Simulation summary

Within r2SCAN+rVV10, SrTiO3 (perovskite) (monoclinic Cc film, (110) orientation, biaxial strain of +3%) (remark: not checked against measurements) is found to have an average bond length at the Sr sites of 2.768 Å, a minimum first-shell bond length R_min of Sr of 2.622 Å, an effective coordination number (ECoN) of Sr of 11.3, a maximum Sr displacement from the ideal position of 0.15 Å, an average bond length at the Ti sites of 1.947 Å and a minimum first-shell bond length R_min of Ti of 1.864 Å.
3-atom tungsten cluster on the (0001) surface of ruthenium (most stable cluster geometry obtained, surface reaction not included) was studied in RPBE (remark: the same calculation in r2SCAN+rVV10 missed its lab check), where its E_b = [n E_adatom/slab − E_cluster/slab − (n − 1) E_slab]/n equals -0.03 eV, its binding energy of one atom to the rest of the adsorbed cluster, relative to an isolated adatom (positive if bound) equals 0.16 eV, its E_f/atom, referenced to the bulk metal equals 1.37 eV and its per-atom atomization energy of the supported cluster, to free atoms and the bare surface equals 6.28 eV.
the gas-phase dissociation SiCl3(OiPr) → SiCl3 + OiPr was studied in r2SCAN-D4//ωB97X-D3(BJ) (remark: not checked against measurements), where its bond dissociation energy at 0 K equals 4.77 eV.
The etch step (*O)3Si(OH) + HF(g) + NH3(g) → (*O)3SiF + H2O(g) + NH3(g) (HF replacing OH, with NH3 as the proton's relay) on amorphous SiO2 with 4.1 OH per nm² (at a site where one Si atom starts bonded to O at 1.59, O at 1.61, O at 1.64, O at 1.65 Å, 1.45 nm² cell) was studied in RPBE//r2SCAN+rVV10 (remark: r2SCAN+rVV10 missed its lab check on barriers; one patch of a glass that a learned potential made; one site of one small amorphous model; the saddle covers only part of the step; the surface is metastable, as it has a lower form), where its activation energy from the adsorbed state equals 1.24 eV, its TS energy relative to separated reactants equals 0.03 eV, its E_a,rev (from the adsorbed products) equals 0.83 eV and its overall barrier including desorption (largest rise from any state to a later one) equals 1.24 eV.